Simulation summary

compound & theory & result \\
\hline
NiCl2 adsorbed on Ni/Si-terminated NiSi(111) & rev-vdW-DF2 & minimum bond length from adsorbed-species nickel to surface silicon 2.27 Å; shortest Ni(adsorbate)–Ni(surface) bond length 2.55 Å; minimum bond length from adsorbed-species chlorine to surface nickel 2.38 Å; minimum bond length from adsorbed-species chlorine to surface silicon 2.16 Å; maximum Ni–Cl bond distance in the adsorbate 2.45 Å \\
Ni(CH3N(CH3)CHCH(CH3)O) adsorbed on Si-terminated NiSi2(111) & rev-vdW-DF2 & minimum bond length from adsorbed-species nickel to surface silicon 2.24 Å; shortest Ni(adsorbate)–Ni(surface) bond length 2.57 Å; minimum bond length from adsorbed-species oxygen to surface silicon 1.69 Å; minimum bond length from adsorbed-species carbon to surface silicon 1.97 Å; longest intra-adsorbate C-C bond length 1.55 Å; C–O bond length in the adsorbate 1.44 Å \\
adsorbed Ni(CH₂CCH₂) on the Ni-terminated (100) surface of δ-Ni₂Si (axis convention b < a < c) & rev-vdW-DF2 & minimum bond length from adsorbed-species nickel to surface silicon 2.29 Å; shortest Ni(adsorbate)–Ni(surface) bond length 2.42 Å; minimum bond length from adsorbed-species carbon to surface nickel 2.00 Å; minimum bond length from adsorbed-species hydrogen to surface nickel 1.72 Å; maximum Ni–C bond distance in the adsorbate 2.05 Å; maximum C–H bond distance in the adsorbate 1.16 Å \\